DFT results

* Au₅Zn₄Al (P4/mmm): WC (remark: doubtful: it includes the strain energy of another functional's geometry) energy of formation -0.29 eV per atom
* Ga₆AsSb₅ (R3), neutral vacant Sb site (site 2 of 3), pure-element reservoirs, 24-atom supercell: HSE06 (remark: doubtful: it includes the strain energy of another functional's geometry) defect formation energy 3.25 eV